First-principles data

silicon carbodiimide nitride [#41], As_Si defect | r²SCAN | Bader charge of the As atom in charge state +1 2.52 e | Bader charge of the As atom in charge state -1 1.58 e
zinc-blende gallium(III) phosphide, As_i defect | r²SCAN (remark: the guest may have taken a host atom's site) | Bader charge of the As atom in charge state +2 -0.60 e | Bader charge of the As atom in charge state +1 -0.60 e
tetragonal perovskite BTO, As_O defect, Wyckoff 1b site, 2-fold coordinated by Ti, mean neighbour distance 2.05 Å | r²SCAN (remark: the perfect host is probably unstable at 0 K) | Bader charge of the As atom in charge state +5 1.51 e | Bader charge of the As atom in charge state +3 0.66 e | Bader charge of the As atom in charge state 0 -0.80 e | Bader charge of the As atom in charge state -1 -1.09 e
ζ-niobium(V) oxide, As_O defect, Wyckoff position 8f, coordinated by 2 Nb at 1.94 Å on average | r²SCAN | Bader charge of the As atom in charge state +5 1.88 e | Bader charge of the As atom in charge state +3 1.08 e | Bader charge of the As atom in charge state -1 -0.45 e
rutile magnesium fluoride, As_i defect | r²SCAN | Bader charge of the As atom in charge state +5 3.28 e | Bader charge of the As atom in charge state +3 2.10 e | Bader charge of the As atom in charge state +2 1.43 e | Bader charge of the As atom in charge state +1 0.71 e | Bader charge of the As atom in charge state 0 0.00 e | Bader charge of the As atom in charge state -1 -0.74 e
cubic Sc2O3 [Ia-3], As on O's site | r²SCAN | Bader charge of the As atom in charge state +5 1.66 e | Bader charge of the As atom in charge state +4 1.09 e | Bader charge of the As atom in charge state +3 0.58 e | Bader charge of the As atom in charge state +1 -0.54 e | Bader charge of the As atom in charge state -1 -1.43 e
cubic boron nitride, As_B defect | r²SCAN | Bader charge of the As atom in charge state +2 2.45 e | Bader charge of the As atom in charge state +1 2.03 e | Bader charge of the As atom in charge state 0 1.64 e
rhombohedral antimony(III) telluride, As_i defect | r2SCAN+rVV10 | Bader charge of the As atom in charge state -1 -0.30 e
clean GaN(0001)-2×2 with Ga adatoms, neutral As atom on N's site, 1.05 nm² cell | r2SCAN+rVV10 | Bader charge of the As atom (in the second atomic layer) -0.83 e | Bader charge of the As atom (in the sixth atomic layer) -1.02 e
zinc-blende indium(III) antimonide, As_i defect | r2SCAN+rVV10 | Bader charge of the As atom in charge state +1 -0.46 e
bixbyite indium(III) oxide [#206], As_O defect | r²SCAN | Bader charge of the As atom in charge state +5 1.72 e | Bader charge of the As atom in charge state +4 1.15 e | Bader charge of the As atom in charge state +3 0.81 e | Bader charge of the As atom in charge state +1 -0.18 e
baddeleyite-type hafnia, As_i defect | r²SCAN | Bader charge of the As atom in charge state +5 2.76 e | Bader charge of the As atom in charge state +3 1.85 e | Bader charge of the As atom in charge state +1 0.67 e | Bader charge of the As atom in charge state -1 -0.33 e | Bader charge of the As atom in charge state -3 -1.22 e